According to r²SCAN, Tb₃Ni₆Ga₂ (space group Im3̄m) has an absorption cross section per unit volume of a small sphere in water from 400 to 700 nm of 18 μm²/μm³ and an absorption cross section per unit volume of a small sphere in water from 700 to 1350 nm of 3.9 μm²/μm³.

At the r²SCAN+rVV10 level, C₁₅H₂₃NO (space group C2) shows a shear modulus of elasticity of 5.5 GPa, a tensile modulus of 14.0 GPa, a Poisson's coefficient ν of 0.27, a D_calc of 1.16 g/cm^3, a bulk modulus (K) of 10.2 GPa and a universal anisotropy factor A_U of 0.25.